Calculated properties

Task: estimate the r2SCAN on HSE06 geometries result for a pair made of a substitutional Si impurity at the Hf site and a substitutional Si impurity at the Hf site in HfZrO4 in Pc, monoclinic (polar orthorhombic phase, Hf and Zr in alternate (001) planes, charge +1, spin 1/2, about C1 symmetry, nucleus: Zr with 7 O at 2.05 to 2.66 Å, 2.66 Å from the atom with the most spin) (remark: a lower, rearranged state exists; the isotropic part is numerically unsure by about 3 MHz; the isotropic part lacks core polarization; in a test radical the isotropic part was over 25% off the all-electron value).
Answer: isotropic ⁹¹Zr hyperfine coupling a 2.73 MHz

Task: estimate the hybrid DFT (HSE06) result for a pair made of an O vacancy and a substitutional Mg impurity at the Zr site in monoclinic ZrO2 in P21/c, monoclinic (charge +1, spin 1/2, on the O site with 3 Zr at a mean 2.09 Å, about C1 symmetry, nucleus: Zr with 7 O at 2.09 to 2.34 Å, 3.9 Å from the atom with the most spin) (remark: this charge is never the stable one; the isotropic part is numerically unsure by about 3 MHz; the isotropic part lacks core polarization).
Answer: isotropic ⁹¹Zr hyperfine coupling a 1.15 MHz

Q: What does DD-PBE0 on HSE06 geometries give for a pair made of a substitutional Zr impurity at the Hf site and a substitutional Sr impurity at the Hf site in baddeleyite-type HfO2 (charge -1, spin 1/2, about C1 symmetry, nucleus: Zr with 7 O at 1.94 to 2.29 Å, part of the defect, 3.84 Å from the atom with the most spin) (remark: the isotropic part is numerically unsure by about 3 MHz; the isotropic part lacks core polarization)?
A: The isotropic ⁹¹Zr hyperfine coupling a is 0.09 MHz.

Task: estimate the DD-PBE0 on HSE06 geometries result for a pair made of a substitutional Zr impurity at the Si site and a substitutional B impurity at the Si site in α-quartz SiO2 in P3221, trigonal (charge 0, spin 1/2, about C1 symmetry, nucleus: Zr with 5 O at 1.91 to 2.84 Å, part of the defect, 2.06 Å from the atom with the most spin) (remark: the isotropic part is numerically unsure by about 3 MHz; the isotropic part lacks core polarization).
Answer: isotropic ⁹¹Zr hyperfine coupling a 2.54 MHz